{"formula": "GdLiGe30Te24Se8", "sg": "Cm", "xc": "r²SCAN+rVV10", "B0 [GPa]": 39}
{"formula": "RbTa8B2Te8", "sg": "Pmn21", "xc": "DFT (r2SCAN)", "B0 [GPa]": 22}
{"formula": "GeSb(PO4)3", "sg": "R-3", "xc": "DFT (r2SCAN)", "B0 [GPa]": 79}
{"formula": "CaGdLuO4", "sg": "Pnma", "xc": "DFT (r2SCAN)", "B0 [GPa]": 117}
{"formula": "CuNiO2", "sg": "C2/m", "xc": "r²SCAN+U+rVV10", "B0 [GPa]": 180}
{"formula": "SnPd5", "sg": "Cmmm", "xc": "DFT (r2SCAN)", "B0 [GPa]": 172}
{"formula": "BiBaRbF6", "sg": "P-6", "xc": "r²SCAN+U", "B0 [GPa]": 67}
{"formula": "Ga2Pt2Mg3Li", "sg": "P3m1", "xc": "DFT (r2SCAN)", "B0 [GPa]": 88}
{"formula": "Ta3NbRe4", "sg": "I4/mmm", "xc": "DFT (r2SCAN)", "B0 [GPa]": 292}
{"formula": "Na2Y2Hg3", "sg": "R-3m", "xc": "r²SCAN+rVV10", "B0 [GPa]": 41}
{"formula": "stannite Ag2CdGeSe4", "sg": "I-42m", "xc": "DFT-PBEsol", "B0 [GPa]": 55}
{"formula": "Sn4Cu5Ni2Sb4", "sg": "P-3m1", "xc": "DFT (r2SCAN)", "B0 [GPa]": 81}
{"formula": "Ti2GaKO6", "sg": "Cmcm", "xc": "r²SCAN+rVV10", "B0 [GPa]": 82}
{"formula": "Re4ZrY", "sg": "P6_3mc", "xc": "DFT (r2SCAN)", "B0 [GPa]": 239}
{"formula": "LiMg4AlV4O10", "sg": "C2/m", "xc": "r²SCAN+U", "B0 [GPa]": 171}
{"formula": "InSbSe3", "sg": "R-3", "xc": "r²SCAN+rVV10", "B0 [GPa]": 58}
{"formula": "Ba8Cu3HAs7O32S", "sg": "P1", "xc": "r²SCAN+U", "B0 [GPa]": 52}
{"formula": "Fe3B2O6", "sg": "Pnnm", "xc": "DFT (r2SCAN)", "B0 [GPa]": 146}
{"formula": "Rh5Pt2", "sg": "R-3m", "xc": "DFT (r2SCAN)", "B0 [GPa]": 279}
{"formula": "HfTi4O10", "sg": "P-421m", "xc": "r²SCAN+U", "B0 [GPa]": 226}
{"formula": "Ru4BaP3", "sg": "P4/mmm", "xc": "DFT (r2SCAN)", "B0 [GPa]": 117}
{"formula": "ordered CaHf0.5Ti0.5O3", "sg": "R3", "xc": "r²SCAN+U", "B0 [GPa]": 146}
{"formula": "CuNi3", "sg": "I4/mmm", "xc": "DFT (r2SCAN)", "B0 [GPa]": 205}
{"formula": "CuInSe2 (copper indium selenide)", "sg": "P2/m", "expt.": "CuInSe2 (I-42d): bulk modulus = 75 GPa", "xc": "r²SCAN+rVV10", "B0 [GPa]": 32}
{"formula": "Ti4Li2N5", "sg": "C2/m", "xc": "DFT (r2SCAN)", "B0 [GPa]": 158}
{"formula": "Sr4SiTeS", "sg": "I2_12_12_1", "xc": "r²SCAN+rVV10", "B0 [GPa]": 33}
{"formula": "IrCr3Cd2S8", "sg": "C2/m", "xc": "DFT (r2SCAN)", "B0 [GPa]": 70}
{"formula": "VZnMg6O8", "sg": "P4/mmm", "xc": "r²SCAN+U", "B0 [GPa]": 172}
{"formula": "Al3CuPN5", "sg": "P2_1", "xc": "DFT (r2SCAN)", "B0 [GPa]": 214}
{"formula": "Ga6Ni4Ca", "sg": "P-6m2", "xc": "DFT (r2SCAN)", "B0 [GPa]": 118}
{"formula": "Be4Cu6ThY", "sg": "P6/mmm", "xc": "DFT (r2SCAN)", "B0 [GPa]": 120}
{"formula": "Hg2Ag2SiSe3S2", "sg": "C2", "xc": "DFT (r2SCAN)", "B0 [GPa]": 42}